{"formula": "(010) orthorhombic V2Ru3Si surface", "sg": "#65", "xc": "r2SCAN", "specific surface energy [J/m^2]": 2.18}
{"formula": "Sr6Co4O13", "sg": "Cmmm", "xc": "r2SCAN", "B0 [GPa]": 118}
{"formula": "(01-15) rhombohedral CuFeO3 surface", "sg": "#148", "xc": "r2SCAN+U+rVV10", "specific surface energy [J/m^2]": 1.64}
{"formula": "Hg2SnSiP4", "sg": "I-4", "xc": "r2SCAN", "enthalpy of formation [eV per atom]": -0.06}
{"formula": "monoclinic Ag7Ga5", "sg": "#12", "xc": "r2SCAN+rVV10", "enthalpy of formation [eV per atom]": 0.02}
{"formula": "cubic Pr12Ni6Sb", "sg": "#204", "xc": "r2SCAN+rVV10", "remark": "4f moments left out", "total magnetic moment per atom [μ_B/atom]": 0.00}
{"formula": "monoclinic Ba2SrMoO6", "sg": "#12", "xc": "r2SCAN", "total magnetic moment per atom [μ_B/atom]": 0.00}
{"formula": "(10-1) monoclinic Cu2HgSnTe3Se surface", "sg": "#8", "xc": "r2SCAN+rVV10", "specific surface energy [J/m^2]": 0.47}
{"formula": "Bi2In3GaSe9", "sg": "P21/m", "case": "no spin", "xc": "r2SCAN+rVV10", "volume per atom [Å3/atom]": 26.8}
{"formula": "tetragonal Nb4W5", "sg": "#139", "xc": "r2SCAN", "B0 [GPa]": 252}
{"formula": "CdZn2Te3", "sg": "Cc", "case": "(010) surface", "xc": "the study of adsorption in HSE06+D4 (starting from r2SCAN's structures)", "CO adsorption energy (HSE06+D4) [eV]": -0.32}
{"formula": "orthorhombic Y15WPt16P16", "sg": "#42", "xc": "r2SCAN", "volumetric mass density [g/cm^3]": 9.49}
{"formula": "tetragonal BaPd2PbAs", "sg": "#129", "xc": "r2SCAN", "total magnetic moment per atom [μ_B/atom]": 0.00}
{"formula": "cubic MgPtBe4", "sg": "#216", "xc": "r2SCAN", "enthalpy of formation [eV per atom]": -0.50}
{"formula": "hexagonal HfZr", "sg": "#187", "xc": "r2SCAN", "B0 [GPa]": 103}
{"formula": "cubic K3AsSe3", "sg": "#198", "xc": "r2SCAN", "volumetric mass density [g/cm^3]": 3.07, "energy relative to the most stable decomposition products [meV per atom]": -46, "cohesive energy [eV per atom]": 2.94}
{"formula": "(010) monoclinic PbCu2CdSe3S surface", "sg": "#8", "xc": "r2SCAN", "specific surface energy [J/m^2]": 0.33}
{"formula": "tetragonal Li2TeO4", "sg": "#91", "xc": "HSE06", "calculated Eg [eV]": 4.47}
{"formula": "Cd2GeSe4", "sg": "I-4", "xc": "HSE06", "volume per atom [Å3/atom]": 27.4}
{"formula": "(001) orthorhombic Bi2Ga4O9 surface", "sg": "#55", "xc": "r2SCAN", "specific surface energy [J/m^2]": 0.80}
{"formula": "monoclinic Ni4GeB", "sg": "#15", "xc": "r2SCAN", "total magnetic moment per atom [μ_B/atom]": 0.00}
{"formula": "(301) tetragonal Ru5Ir4 surface", "sg": "#139", "xc": "RPBE", "E_ads(N) from RPBE [eV]": -0.80}
{"formula": "triclinic LuBi15O24", "sg": "#1", "xc": "r2SCANh", "calculated Eg [eV]": 3.46}
{"formula": "high-temperature BaSiO3", "case": "Al_Si defect", "xc": "the study of a defect in DD-RSH-CAM (with r2SCAN's lattice and size correction)", "DD-RSH-CAM donor ionization energy [eV]": 6.06, "EA − E_VBM of the defect (DD-RSH-CAM) [eV]": 3.08, "depth of the deepest CTL from the closest band edge (DD-RSH-CAM functional) [eV]": 3.08}
{"formula": "orthorhombic Ba3Ca2Au3", "sg": "#63", "xc": "r2SCAN", "volumetric mass density [g/cm^3]": 6.43, "cohesive energy [eV per atom]": 3.20}
{"formula": "TcRu", "sg": "P-6m2", "xc": "r2SCAN", "B0 [GPa]": 334}
{"formula": "X2-Y2SiO5", "xc": "r2SCAN", "volumetric mass density [g/cm^3]": 4.43, "energy relative to the most stable decomposition products [meV per atom]": -36, "cohesive energy [eV per atom]": 7.04, "experiment": "density = 4.44 g/cm³ (single crystal, X-ray density, X-ray diffraction)"}
{"formula": "tetragonal Mn7SiO12", "sg": "#142", "xc": "r2SCAN+U", "modulus of elasticity in shear [GPa]": 66, "Young's modulus E [GPa]": 178}
{"formula": "SrBiSbO6", "sg": "P312", "xc": "r2SCAN", "volumetric mass density [g/cm^3]": 6.21, "energy relative to the most stable decomposition products [meV per atom]": 15, "cohesive energy [eV per atom]": 4.41}
{"formula": "monoclinic LaGeSe3", "sg": "#14", "xc": "r2SCAN+rVV10", "total magnetic moment per atom [μ_B/atom]": 0.00}
{"formula": "(0001) tetradymite Bi2Te2S surface", "xc": "the study of adsorption in HSE06+D4 (starting from r2SCAN+rVV10's structures)", "remark": "at this coverage", "H* adsorption energy ΔE_ads (hybrid DFT, HSE06+D4) [eV]": 1.41}
{"formula": "monoclinic Sn4(CO3)Cl6·H2O", "sg": "#11", "xc": "r2SCAN+rVV10", "enthalpy of formation [eV per atom]": -1.25}